{"compound": "bare TiN(100) surface", "system": "ZrCl4 adsorbed on a full inhibitor layer of aniline (bound by aniline → C6H6N* + ½ H2; 4.5 per nm²), 1.78 nm² supercell, gas pressure 10 Pa", "method": "transition-state theory on optB88-vdW//r²SCAN+rVV10", "remark": "not checked against measurements; with estimated vibrations", "log10 of the equilibrium fractional coverage by the intact molecule, ignoring reactions (250 °C)": -10.2}
{"compound": "Cu(111) (clean surface)", "system": "bis(2,4-dimethylpentadienyl)ruthenium adsorbed on a full inhibitor layer of aniline (bound by aniline → C6H6N* + ½ H2; 5.4 per nm²), 1.48 nm² supercell, gas pressure 10 Pa", "method": "transition-state theory on rev-vdW-DF2//r²SCAN+rVV10", "remark": "not checked against measurements; with estimated vibrations", "log10 of the equilibrium fractional coverage by the intact molecule, ignoring reactions (250 °C)": -11.5}
{"compound": "W(110) (clean surface)", "system": "tricarbonyl(cycloheptatriene)molybdenum adsorbed on a full inhibitor layer of butanal (bound by butanal → C4H7O* + ½ H2; 4.0 per nm²), 1.48 nm² supercell, gas pressure 10 Pa", "method": "transition-state theory on optB88-vdW//r²SCAN+rVV10", "remark": "not checked against measurements; with estimated vibrations", "log10 of the equilibrium fractional coverage by the intact molecule, ignoring reactions (250 °C)": -8.1}
{"compound": "Ru(101̄0) (clean surface)", "system": "MoCl5 adsorbed on a full inhibitor layer of aniline (bound by aniline → C6H6N* + ½ H2; 3.3 per nm²), less one molecule per cell,, 0.92 nm² supercell, gas pressure 10 Pa", "method": "transition-state theory on optB88-vdW//r²SCAN+rVV10", "remark": "not checked against measurements; its electronic state is in doubt; r2SCAN+rVV10's magnetism here may be an artefact; with estimated vibrations", "log10 of the equilibrium fractional coverage by the intact molecule, ignoring reactions (400 °C)": 0.0}